[DFT-HSE06] Mg2Hf2Zn3Cd in Fmmm (remark: doubtful: it includes the strain energy of another functional's geometry): energy of mixing from MgHfZn2 and MgHfCd2 in the P4/mmm structure = 22.66 meV/atom